First-principles data

## sulvanite-type Cu3VTe4 (P-43m)
r2SCAN+rVV10 results
crystallographic density D_x: 6.25 g/cm³
E_compound − E_competing phases: -26 meV per atom
cohesive energy of the solid: 3.69 eV/atom

## double perovskite Dy2NiMnO6
r2SCAN+U results
crystallographic density D_x: 8.22 g/cm³
E_compound − E_competing phases: -43 meV per atom

## Y4Pd15Bi (P4/mmm, no. 123)
r2SCAN results
crystallographic density D_x: 10.43 g/cm³
E_compound − E_competing phases: 0 meV per atom
cohesive energy of the solid: 4.76 eV/atom
DOS at E_F: 0.24 per eV per atom

## LaTe3 (Cmcm, no. 63)
optB86b-vdW results
crystallographic density D_x: 6.76 g/cm³
E_compound − E_competing phases: -11 meV per atom
DOS at E_F: 0.24 per eV per atom
lab value: density = 6.88 g/cm³ (orthorhombic (pseudotetragonal))

## ThMgSi2 (I41/amd, no. 141)
r2SCAN results
crystallographic density D_x: 6.29 g/cm³
E_compound − E_competing phases: -7 meV per atom
cohesive energy of the solid: 4.77 eV/atom
DOS at E_F: 0.60 per eV per atom

## Zn5In2Te8 (I-4m2)
r2SCAN+rVV10 results
crystallographic density D_x: 5.70 g/cm³
E_compound − E_competing phases: 10 meV per atom
cohesive energy of the solid: 2.72 eV/atom

## YNiSi3 (Cmmm, no. 65), ISPIN = 1
r2SCAN results
crystallographic density D_x: 4.74 g/cm³
cohesive energy of the solid: 5.26 eV/atom
DOS at E_F: 0.246 per eV per atom

## MnFeAl4 (P4/mmm, no. 123), ISPIN = 1
r2SCAN results
crystallographic density D_x: 4.77 g/cm³
cohesive energy of the solid: 3.87 eV/atom
DOS at E_F: 1.206 per eV per atom